Formula & Symmetry & Case & expt. & Method & Remark & Result \\
\hline
orthorhombic AlGaAg$_2$S$_4$ & Aem2 & - & - & PBEsol & doubtful: the gap is so narrow that the bands may be inverted & directionally averaged hole effective mass (harmonic mean) 0.922 m_e \\
NbMo & Cmmm & - & - & PBEsol & - & electronic density of states near the Fermi level (within about 0.2 eV) 0.630 states/eV per atom; average v$_F$ 7.468 10⁵ m/s \\
rhombohedral W$_2$VN$_3$ & R32 & - & - & SevenNet-l3i5 (machine-learned potential) & - & lowest zone-centre optic mode frequency (negative when imaginary) 68.28 cm-1 \\
zinc-blende ScN & - & - & - & SevenNet-l3i5 (machine-learned potential) & - & G$_{Hill}$ 46.01 GPa; VRH Young's modulus 125.0 GPa; E − E$_{rocksalt}$ 304.0 meV per atom; Poisson's ratio (Hill) 0.358; polycrystalline P-wave velocity 7.895 km s⁻¹; transverse wave speed c$_T$ in a polycrystalline solid 3.712 km s⁻¹ \\
4H-GeC & - & - & - & r²SCAN & doubtful & electron effective mass 0.32 m_e \\
MoNbS$_4$ & - & ultrathin sheet & - & BLYP & doubtful: it includes the strain energy of another functional's geometry & heat of formation -0.96 eV per atom \\
α-GeTe & R3m & -0.8% biaxial strain in the (11-20) plane & unstrained GeTe (R3m): optical gap = 0.5 eV & revPBE+SOC & - & computed band gap E$_g$ 0.19 eV \\
orthorhombic FeNi & Pmmn & +2% (001) biaxial strain, out-of-plane dimension fixed & - & PBEsol & - & computed band gap E$_g$ 0.00 eV \\
tetragonal ZnHg$_3$S$_2$Se$_2$ & I4/mmm & - & - & PBE & - & electronic density of states near the Fermi level (within about 0.2 eV) 0.364 states/eV per atom \\
rhombohedral Pd$_4$Y$_3$ & R$\bar{3}$ & - & - & LDA & - & computed band gap E$_g$ 0.00 eV \\
Al2O3 & R3m & +0.75% biaxial strain in the (0001) plane & - & rigid-ion Morse (force field) & - & lowest zone-centre optic mode frequency (negative when imaginary) 210.9 cm-1 \\
Ba2PbTi3O9 & P-3m1 & - & - & MACE-MPA-0+D3(BJ) (machine-learned potential) & - & lowest zone-centre optic mode frequency (negative when imaginary) -176.0 cm-1 \\
NaAgClBr & R3m & +2% biaxial strain in the (0001) plane & - & PBE & - & cell volume per atom 24.8 Å³ per atom \\
tetragonal RuHfSr$_2$O$_6$ & P4/mcc & - & - & LAK & - & electronic density of states near the Fermi level (within about 0.4 eV) 0.438 states/eV per atom \\
trigonal AlInCu$_2$O$_4$ & P$\bar{3}$m1 & - & - & HSE06 & - & computed band gap E$_g$ 2.03 eV \\
MoNb5CN5 & P3m1 & at 8 GPa & - & PBEsol & - & cell volume per atom 10.3 Å³ per atom \\